Simulation summary

[DFT-HSE06] CsNa2As (No. 225): calculated VBM–CBM gap = 1.18 eV
[DFT-PBEsol] Ca2CN2Cl2 (C2/m): CBM effective mass = 1.32 mₑ
[AM05] NbZn (No. 11): formation enthalpy = -0.04 eV per atom
[DFT-PBEsol] In5AlN6 (R3): lowest zone-centre optic mode frequency (negative when imaginary) = 89.33 cm-1